Relaxed structures from a DFT study of interstitial Ni at the perfect basal screw dislocation in GaN (P63mc)

They can include metastable forms and reference structures, such as a clean host or a free molecule. Learned potentials proposed many of the starting structures, and made any amorphous part.

The defect in the dipole's cell (Ga288N288Ni, charge +1, net moment 1 μB), relaxed in r2SCAN:
577
Lattice="16.6421 -15.5336 1.5917 16.5744 15.5336 -1.592 0 0 12.7345" pbc="T T T"
N 23.264 7.459 -0.673
Ga 10.364 8.078 -0.642
N 12.204 7.447 -0.484
Ga 21.426 8.105 -0.513
N 21.436 10.053 -0.491
Ga 12.221 10.644 -0.5
N 21.422 4.881 -0.412
Ga 12.218 5.494 -0.427
N 17.739 7.456 -0.411
Ga 15.898 8.087 -0.405
N 15.903 10.036 -0.404
Ga 17.74 10.68 -0.397
Ga 21.387 2.937 -0.281
N 15.904 4.86 -0.324
Ga 17.735 5.508 -0.335
N 17.737 12.63 -0.319
Ga 15.9 13.261 -0.294
N 12.204 2.26 -0.195
N 17.723 2.27 -0.161
Ga 15.888 2.911 -0.163
N 15.922 -0.323 0.118
N 21.392 -0.329 0.104
Ga 17.744 0.323 0.076
Ga 23.175 0.35 0.063
Ga 12.241 0.316 0.172
N 3.861 2.276 0.214
N 17.767 -2.908 0.299
Ga 15.925 -2.273 0.285
Ga 29.741 2.905 0.256
N 12.245 -2.919 0.387
Ga 21.442 -2.283 0.366
N 10.431 -0.323 0.375
Ga 12.242 -4.864 0.497
Ga 10.414 -2.265 0.536
Ga 23.295 -4.881 0.619
N 23.276 -2.929 0.563
Ga 7.608 2.902 0.557
N 7.611 4.852 0.603
N 10.403 -5.497 0.668
N 25.933 2.21 0.684
Ga 26.035 5.509 0.693
N 27.009 -5.494 0.916
Ga 6.701 -4.839 0.947
N 27.079 -0.418 0.893
N 9.428 7.441 0.933
Ga 24.196 8.104 0.899
N 6.692 -2.887 0.97
Ga 27.033 -2.354 0.988
N 24.194 4.897 0.999
Ga 9.441 5.486 0.953
Ga 24.148 2.972 1.058
N 20.499 7.471 1.093
Ga 13.136 8.08 1.116
N 13.14 10.029 1.102
Ga 20.504 10.688 1.116
N 28.863 -2.942 1.19
Ga 4.857 -2.266 1.18
N 9.391 2.247 1.234
N 13.147 4.856 1.188
Ga 20.489 5.527 1.178
N 14.976 7.449 1.186
Ga 18.658 8.1 1.174
N 18.665 10.048 1.185
Ga 14.977 10.672 1.187
Ga 6.647 0.353 1.322
N 18.66 4.872 1.263
Ga 14.981 5.499 1.254
N 14.97 12.624 1.278
Ga 18.661 13.27 1.281
N 4.841 -0.316 1.398
Ga 28.843 0.315 1.397
N 14.969 2.267 1.446
N 20.468 2.279 1.354
Ga 13.134 2.909 1.387
Ga 18.634 2.924 1.408
N 32.537 -0.322 1.473
Ga 1.15 0.327 1.493
N 18.675 -0.319 1.694
N 24.103 -0.346 1.697
Ga 14.998 0.319 1.695
Ga 20.483 0.341 1.666
N 14.995 -13.27 1.756
Ga 18.68 -12.613 1.767
N 13.177 -0.325 1.78
Ga 25.796 0.552 1.841
N 28.779 2.258 1.837
Ga 4.794 2.926 1.844
N 18.694 -10.663 1.923
Ga 15.011 -10.034 1.946
N 15.008 -2.912 1.896
Ga 18.687 -2.271 1.882
N 13.171 -10.683 2.036
Ga 20.531 -10.023 1.999
N 15.002 -8.085 2.004
Ga 18.691 -7.441 2.006
N 18.696 -5.489 1.988
Ga 15.007 -4.861 1.992
Ga 20.535 -4.856 2.048
N 20.532 -2.897 1.975
Ga 13.17 -2.273 1.951
Ga 9.446 0.32 1.958
N 6.59 2.245 2.024
N 20.53 -8.074 2.087
Ga 13.164 -7.447 2.078
N 13.169 -5.501 2.082
Ga 27.008 3.013 2.138
N 24.242 -5.488 2.239
N 9.464 -2.902 2.17
Ga 24.228 -2.278 2.151
Ga 6.661 5.487 2.183
N 9.459 -8.08 2.266
Ga 24.235 -7.451 2.284
Ga 9.472 -4.849 2.272
N 26.993 4.927 2.259
N 7.633 -5.481 2.518
Ga 26.078 -4.847 2.496
N 23.262 7.477 2.514
Ga 10.366 8.077 2.535
N 26.062 -2.866 2.563
Ga 7.642 -2.25 2.552
N 10.387 4.848 2.584
Ga 23.249 5.538 2.602
N 23.186 2.339 2.733
N 12.205 7.444 2.697
Ga 21.423 8.111 2.673
N 21.433 10.058 2.693
Ga 12.208 10.675 2.682
N 3.923 -2.896 2.77
Ga 29.774 -2.274 2.818
N 7.69 -0.308 2.762
Ga 10.377 2.905 2.823
N 21.413 4.901 2.773
Ga 12.218 5.494 2.755
N 17.74 7.458 2.772
Ga 15.899 8.09 2.777
N 15.903 10.04 2.775
Ga 17.74 10.682 2.785
Ga 21.358 2.965 2.913
N 15.905 4.861 2.859
Ga 17.737 5.51 2.851
N 17.736 12.632 2.862
Ga 15.899 13.265 2.885
N 29.75 -0.319 2.99
Ga 3.903 0.341 3.036
N 12.204 2.26 2.988
N 17.728 2.274 3.026
Ga 15.891 2.913 3.022
N 2.08 -0.315 3.055
Ga 31.594 0.319 3.074
Ga 23.188 0.439 3.17
N 17.753 -13.26 3.336
N 15.931 -0.32 3.303
N 21.449 -0.303 3.315
Ga 17.755 0.328 3.268
Ga 15.923 -12.62 3.36
Ga 12.24 0.315 3.356
N 3.858 2.276 3.395
Ga 29.741 2.919 3.438
N 15.932 -10.671 3.524
Ga 17.77 -10.026 3.519
N 17.769 -2.904 3.484
Ga 15.928 -2.27 3.47
N 21.461 -10.657 3.591
Ga 12.26 -10.004 3.65
N 17.767 -8.076 3.592
Ga 15.927 -7.443 3.593
N 15.932 -5.494 3.586
Ga 17.769 -4.856 3.57
N 12.246 -2.919 3.571
Ga 21.471 -2.266 3.562
N 10.431 -0.324 3.559
N 12.24 -8.066 3.685
Ga 21.464 -7.443 3.688
N 21.472 -5.484 3.656
Ga 12.242 -4.864 3.681
Ga 10.414 -2.266 3.719
N 26.001 2.492 3.739
Ga 7.608 2.901 3.739
Ga 10.395 -7.441 3.846
Ga 23.31 -4.845 3.809
N 23.315 -2.868 3.768
N 7.61 4.851 3.784
N 23.3 -8.09 3.853
N 10.402 -5.492 3.853
Ga 26.038 5.522 3.895
N 27.015 -5.502 4.088
Ga 6.699 -4.836 4.131
Ni 25.518 0.727 4.055
Ga 9.441 5.484 4.135
N 9.429 7.439 4.114
Ga 24.196 8.11 4.09
N 6.691 -2.884 4.154
Ga 27.014 -2.211 4.227
N 24.185 4.923 4.193
Ga 24.144 2.997 4.27
N 20.5 7.474 4.281
Ga 13.137 8.079 4.292
N 13.143 10.029 4.272
Ga 20.503 10.69 4.301
N 28.844 -2.908 4.377
Ga 4.855 -2.264 4.362
N 9.391 2.246 4.417
N 13.148 4.853 4.369
N 18.663 4.873 4.449
Ga 14.981 5.498 4.437
Ga 20.491 5.531 4.374
N 14.977 7.448 4.367
Ga 18.658 8.101 4.358
N 18.665 10.049 4.367
Ga 14.98 10.672 4.367
Ga 6.646 0.353 4.504
N 20.476 2.286 4.548
N 14.981 12.622 4.46
Ga 18.662 13.27 4.462
N 4.84 -0.315 4.579
N 27.08 -0.308 4.58
N 32.534 -0.318 4.643
Ga 28.853 0.346 4.634
N 14.97 2.266 4.628
Ga 13.135 2.907 4.569
Ga 18.641 2.925 4.599
Ga 1.149 0.328 4.669
N 14.99 -13.266 4.937
Ga 18.678 -12.612 4.947
N 18.699 -0.314 4.878
Ga 14.999 0.319 4.877
Ga 20.518 0.348 4.877
N 13.177 -0.325 4.962
N 28.806 2.289 5.033
Ga 4.792 2.925 5.026
N 18.693 -10.662 5.104
Ga 15.013 -10.029 5.13
N 15.008 -2.91 5.078
Ga 13.17 -2.273 5.135
Ga 18.694 -2.267 5.064
Ga 9.445 0.319 5.141
N 13.172 -10.668 5.215
Ga 20.531 -10.023 5.18
N 15.005 -8.08 5.188
Ga 18.692 -7.441 5.188
N 18.698 -5.489 5.169
Ga 15.008 -4.858 5.176
Ga 20.537 -4.856 5.23
N 20.537 -2.897 5.152
N 6.589 2.245 5.206
N 20.531 -8.073 5.265
Ga 13.169 -7.436 5.269
N 13.17 -5.493 5.269
N 24.45 -0.372 5.278
Ga 27 2.971 5.327
N 24.244 -5.497 5.42
N 9.463 -2.901 5.354
Ga 24.289 -2.297 5.395
Ga 6.659 5.481 5.365
N 9.458 -8.067 5.459
Ga 24.234 -7.456 5.464
Ga 9.471 -4.848 5.457
N 26.989 4.902 5.461
N 7.631 -5.475 5.704
Ga 26.093 -4.883 5.674
Ga 7.641 -2.25 5.735
N 23.263 7.474 5.707
Ga 10.371 8.06 5.72
N 26.1 -2.945 5.767
N 10.387 4.846 5.767
Ga 23.256 5.533 5.803
N 7.688 -0.307 5.945
N 23.209 2.266 5.937
Ga 12.221 5.489 5.937
N 12.212 7.438 5.878
Ga 21.425 8.112 5.86
N 21.434 10.058 5.878
Ga 12.226 10.642 5.866
N 3.924 -2.894 5.953
Ga 29.788 -2.271 5.996
Ga 10.376 2.903 6.005
N 15.906 4.86 6.042
N 21.425 4.887 5.961
Ga 17.737 5.508 6.035
N 17.741 7.457 5.956
Ga 15.9 8.086 5.959
N 15.906 10.035 5.956
Ga 17.743 10.68 5.968
N 17.745 12.629 6.046
Ga 21.397 2.94 6.108
Ga 15.909 13.261 6.068
N 2.08 -0.314 6.234
N 29.813 -0.321 6.194
Ga 3.904 0.341 6.218
N 12.203 2.259 6.17
N 17.726 2.272 6.209
Ga 15.89 2.911 6.205
Ga 26.159 0.281 6.262
Ga 31.63 0.321 6.265
Ga 17.757 0.325 6.445
N 17.753 -13.26 6.517
Ga 15.925 -12.619 6.541
N 15.932 -0.321 6.484
N 21.47 -0.318 6.507
Ga 12.239 0.315 6.538
Ga 23.267 0.362 6.545
N 3.858 2.275 6.579
Ga 29.756 2.915 6.626
N 15.932 -10.67 6.707
Ga 17.771 -10.027 6.702
N 17.769 -2.906 6.662
Ga 15.928 -2.271 6.652
Ga 21.469 -2.277 6.742
N 10.43 -0.323 6.742
N 21.458 -10.659 6.773
Ga 12.256 -10.017 6.839
N 17.768 -8.077 6.774
Ga 15.929 -7.444 6.778
N 15.932 -5.494 6.77
N 21.466 -5.496 6.838
Ga 17.77 -4.857 6.752
N 12.245 -2.918 6.755
N 12.239 -8.073 6.869
Ga 21.461 -7.451 6.87
Ga 12.243 -4.862 6.867
Ga 10.413 -2.266 6.903
N 26.022 2.233 6.902
Ga 7.607 2.899 6.922
N 23.298 -8.098 7.033
Ga 10.397 -7.438 7.034
N 10.402 -5.491 7.039
Ga 23.306 -4.869 6.991
N 23.3 -2.911 6.952
N 7.609 4.849 6.968
Ga 26.044 5.513 7.081
N 27.026 -5.524 7.279
Ga 6.699 -4.834 7.317
N 6.691 -2.883 7.339
Ga 9.442 5.478 7.32
N 9.43 7.43 7.3
Ga 24.199 8.108 7.277
Ga 27.054 -2.335 7.402
Ga 24.216 2.914 7.429
N 24.212 4.862 7.37
Ga 4.855 -2.265 7.547
N 20.501 7.466 7.464
Ga 13.142 8.066 7.477
Ga 18.66 8.097 7.543
N 13.153 10.012 7.461
Ga 20.505 10.687 7.486
N 28.883 -2.945 7.565
N 9.391 2.247 7.601
N 13.148 4.852 7.554
N 18.663 4.869 7.632
Ga 14.982 5.494 7.621
Ga 20.494 5.521 7.554
N 14.982 7.443 7.551
N 18.667 10.045 7.553
Ga 14.989 10.661 7.552
N 15 12.609 7.644
Ga 18.665 13.268 7.649
N 27.141 -0.402 7.692
Ga 6.646 0.352 7.688
N 20.472 2.273 7.727
N 4.839 -0.315 7.762
N 32.559 -0.323 7.833
Ga 28.919 0.303 7.826
N 14.968 2.265 7.81
Ga 13.134 2.906 7.752
Ga 18.642 2.92 7.78
Ga 1.165 0.328 7.856
Ga 20.508 0.334 8.05
N 15.008 -13.265 8.125
Ga 18.678 -12.613 8.131
N 13.175 -0.326 8.145
N 18.689 -0.32 8.059
Ga 14.996 0.318 8.057
Ga 18.688 -2.273 8.245
N 28.821 2.247 8.216
Ga 4.793 2.923 8.21
N 18.691 -10.664 8.288
Ga 15.015 -10.031 8.316
N 15.007 -2.913 8.26
N 20.527 -2.908 8.329
Ga 13.169 -2.274 8.318
N 24.33 -0.327 8.309
Ga 9.445 0.319 8.325
N 13.177 -10.674 8.406
Ga 20.53 -10.027 8.363
N 15.005 -8.083 8.372
N 20.529 -8.079 8.448
Ga 18.69 -7.444 8.372
N 18.693 -5.493 8.352
Ga 15.006 -4.862 8.36
Ga 20.532 -4.864 8.411
N 6.59 2.244 8.391
Ga 13.166 -7.447 8.455
N 13.169 -5.5 8.455
N 9.463 -2.902 8.539
Ga 24.254 -2.284 8.545
Ga 27.002 2.9 8.468
N 9.459 -8.077 8.647
Ga 24.231 -7.475 8.646
N 24.237 -5.522 8.601
Ga 9.472 -4.849 8.643
N 26.985 4.839 8.632
Ga 6.659 5.478 8.551
Ga 26.076 -4.911 8.848
N 7.632 -5.478 8.889
N 26.063 -2.966 8.923
Ga 7.641 -2.25 8.921
N 23.267 7.451 8.884
Ga 10.369 8.06 8.905
N 10.387 4.846 8.954
Ga 23.266 5.502 8.969
Ga 21.43 8.101 9.042
Ga 12.231 10.626 9.049
N 3.927 -2.897 9.139
N 7.688 -0.307 9.129
N 23.205 2.246 9.105
N 21.427 4.877 9.141
Ga 12.22 5.488 9.122
N 12.21 7.438 9.064
N 17.741 7.454 9.14
Ga 15.901 8.083 9.145
N 15.908 10.031 9.145
N 21.436 10.05 9.061
Ga 29.813 -2.297 9.184
Ga 26.06 0.282 9.151
Ga 10.376 2.902 9.191
N 15.904 4.858 9.226
Ga 17.737 5.506 9.217
Ga 17.744 10.677 9.154
N 17.746 12.627 9.233
Ga 21.397 2.931 9.28
Ga 15.912 13.257 9.256
N 2.086 -0.316 9.424
N 29.849 -0.349 9.38
Ga 3.908 0.341 9.405
N 12.204 2.259 9.355
N 17.722 2.27 9.39
Ga 15.888 2.91 9.388
Ga 31.653 0.316 9.45
Ga 17.744 0.323 9.622
N 17.759 -13.26 9.705
Ga 15.93 -12.62 9.73
N 15.922 -0.324 9.665
N 21.442 -0.33 9.687
Ga 12.24 0.315 9.722
Ga 23.237 0.343 9.694
N 17.764 -2.91 9.844
Ga 15.924 -2.273 9.835
N 3.861 2.275 9.765
Ga 29.748 2.899 9.812
N 15.933 -10.672 9.895
Ga 17.771 -10.029 9.888
Ga 17.766 -4.861 9.935
N 12.245 -2.921 9.939
Ga 21.449 -2.287 9.919
N 10.431 -0.324 9.926
N 21.458 -10.661 9.957
Ga 12.249 -10.04 10.023
N 17.767 -8.08 9.959
Ga 15.927 -7.448 9.963
N 15.929 -5.498 9.954
N 21.459 -5.504 10.02
N 12.234 -8.093 10.054
Ga 21.458 -7.457 10.054
Ga 12.242 -4.867 10.052
N 23.282 -2.926 10.109
Ga 10.414 -2.266 10.087
N 25.99 2.176 10.062
Ga 7.608 2.901 10.108
N 23.296 -8.102 10.22
Ga 10.397 -7.449 10.221
N 10.402 -5.499 10.224
Ga 23.297 -4.884 10.162
N 7.61 4.851 10.155
Ga 26.044 5.471 10.258
N 27.021 -5.519 10.462
Ga 6.7 -4.838 10.502
N 6.692 -2.886 10.524
Ga 27.058 -2.389 10.515
Ga 9.443 5.482 10.506
N 9.43 7.438 10.487
Ga 24.202 8.093 10.453
N 27.139 -0.447 10.583
Ga 24.196 2.9 10.595
N 24.206 4.847 10.552
N 20.5 7.463 10.645
N 28.886 -2.964 10.741
Ga 4.856 -2.265 10.732
N 13.146 4.855 10.74
Ga 20.493 5.518 10.731
N 14.98 7.444 10.737
Ga 13.139 8.067 10.666
Ga 18.66 8.096 10.726
N 13.148 10.014 10.652
N 18.667 10.045 10.738
Ga 14.985 10.662 10.737
Ga 20.505 10.685 10.668
N 9.392 2.247 10.786
N 18.661 4.869 10.814
Ga 14.982 5.495 10.805
N 14.987 12.612 10.828
Ga 18.663 13.268 10.834
N 4.841 -0.316 10.949
Ga 6.647 0.353 10.873
N 20.466 2.272 10.904
Ga 13.133 2.908 10.937
N 32.56 -0.327 11.027
Ga 1.165 0.327 11.045
Ga 28.9 0.281 10.965
N 14.968 2.266 10.995
Ga 18.637 2.921 10.959
N 18.663 -0.324 11.236
Ga 14.996 0.318 11.242
Ga 20.473 0.332 11.216
N 15.006 -13.27 11.312
Ga 18.681 -12.614 11.317
N 13.175 -0.326 11.329
N 15.006 -2.915 11.445
Ga 18.68 -2.275 11.427
N 24.265 -0.367 11.412
N 28.794 2.219 11.399
Ga 4.794 2.926 11.395
N 18.693 -10.664 11.474
Ga 15.009 -10.038 11.502
Ga 20.531 -10.027 11.549
N 18.69 -5.495 11.537
Ga 15.005 -4.865 11.544
N 20.519 -2.915 11.513
Ga 13.169 -2.273 11.502
Ga 9.446 0.32 11.509
N 13.17 -10.692 11.593
N 15.001 -8.089 11.557
N 20.528 -8.079 11.635
Ga 13.161 -7.458 11.639
Ga 18.689 -7.445 11.556
N 13.168 -5.509 11.638
Ga 20.529 -4.869 11.595
N 6.59 2.245 11.576
N 9.463 -2.902 11.722
Ga 24.211 -2.338 11.708
Ga 26.965 2.82 11.663
Ga 6.661 5.486 11.737
N 9.463 -8.109 11.828
Ga 24.232 -7.469 11.83
N 24.235 -5.512 11.783
Ga 9.472 -4.849 11.824
N 26.964 4.777 11.824
Ga 26.073 -4.895 12.032
Ga 26.057 -0.006 12.013
N 7.635 -5.489 12.069
N 26.058 -2.929 12.083
Ga 7.642 -2.25 12.104
N 10.387 4.848 12.137
Ga 23.257 5.514 12.142
N 3.925 -2.898 12.323
N 7.69 -0.307 12.313
N 23.206 2.26 12.284
Ga 29.797 -2.296 12.367
Ga 10.377 2.904 12.375
N 29.81 -0.345 12.55
N 2.084 -0.317 12.613
Ga 3.906 0.341 12.59
Ga 31.627 0.314 12.629
N 17.759 -13.261 12.889
Ga 15.93 -12.622 12.914
N 15.934 -10.674 13.077
N 21.46 -10.657 13.143
Ga 17.772 -10.028 13.072
N 17.767 -8.078 13.144
Ga 15.927 -7.447 13.145
N 15.931 -5.498 13.138
Ga 17.768 -4.859 13.12
Ga 12.231 -10.06 13.207
N 12.226 -8.107 13.238
Ga 21.457 -7.453 13.239
N 21.457 -5.5 13.207
N 23.299 -8.091 13.408
Ga 10.395 -7.444 13.396
